With DD-PBE0 on HSE06 geometries, we obtain for a B–C defect pair (B_Si–C_Si) in 4H-SiC (4H polytype, charge 0, spin 1/2, on the quasi-cubic site of Si and the quasi-cubic site of Si, about C1 symmetry, nucleus: C with 4 Si at 1.88 to 1.90 Å, 2.94 Å from the atom with the most spin) an isotropic ¹³C hyperfine coupling a of 13.2 MHz, an axial ¹³C hyperfine coupling b (A∥ = a + 2b) of 5.15 MHz and a net spin on the atom (in its Voronoi cell) of 0.045 electrons.
Calculations on a C–Si defect pair (C_O–Si_Ga) in β-Ga2O3 (charge 0, spin 1/2, on the Ga site with 4 O at a mean 1.84 Å and the O site with 3 Ga at a mean 1.87 Å, about C1 symmetry, nucleus: C with 1 Si at 1.77 Å and 2 Ga at 1.89 to 1.94 Å, part of the defect and with the most spin) with PBEsol on HSE06 geometries yield an isotropic ¹³C hyperfine coupling a of 65.7 MHz, an axial ¹³C hyperfine coupling b (A∥ = a + 2b) of 65.3 MHz and a net spin on the atom (in its Voronoi cell) of 0.748 electrons.
With r2SCAN on HSE06 geometries, we obtain for a substitutional Li dopant in cubic diamond (C) (charge +1, spin 1, about C3v symmetry, nucleus: C with 4 C at 1.53 to 1.55 Å, 2.33 Å from the atom with the most spin, mean of 6 alike) (remark: may be spin-contaminated; in a test radical the isotropic part was over 25% off the all-electron value) an isotropic ¹³C hyperfine coupling a of 16.5 MHz and an axial ¹³C hyperfine coupling b (A∥ = a + 2b) of 3.09 MHz.
With DD-PBE0 on HSE06 geometries, we obtain for a C–Sn defect pair (C_O–Sn_Hf) in monoclinic HfO2 (charge -1, spin 1/2, on the O site with 4 Hf at a mean 2.20 Å, about C1 symmetry, nucleus: C with 1 Sn at 2.06 Å and 3 Hf at 2.24 to 2.31 Å, part of the defect and with the most spin) (remark: this charge is never the stable one) an isotropic ¹³C hyperfine coupling a of 34.7 MHz, an axial ¹³C hyperfine coupling b (A∥ = a + 2b) of 61.5 MHz and a net spin on the atom (in its Voronoi cell) of 0.726 electrons.